Computed values

Task: estimate the r²SCAN molecular dynamics result for the recoil ejection of F from the surface of initially bare Si(100), with buckled dimers (p(2×2)), then modified (added HF: 6.8 per nm²) (kick along the outward normal to the F atom, which has 1 F-Si bond to the surface and is outermost, 1.18 nm² cell at 0 K, one trajectory after a recoil of 8.629 eV).
Answer: F kinetic energy perpendicular to the surface at 75.25 fs 0.70 eV

Task: estimate the r²SCAN molecular dynamics result for the recoil ejection of F from the surface of initially bare TiN(100), then modified (N replaced by 3 F: 1.4 per nm²) (outermost F atom with 1 F-Ti bond to the surface, 6.491 eV recoil along the outward surface normal, 0.71 nm² cell, 0 K, single trajectory) (remark: the fragment may still share charge with the slab where its flight was stopped).
Answer: F kinetic energy perpendicular to the surface at 6.87 fs 5.27 eV, F kinetic energy perpendicular to the surface at 14.75 fs 3.83 eV, F kinetic energy perpendicular to the surface at 22.35 fs 2.96 eV, F kinetic energy perpendicular to the surface at 32.77 fs 2.28 eV and F kinetic energy perpendicular to the surface at 44.36 fs 1.96 eV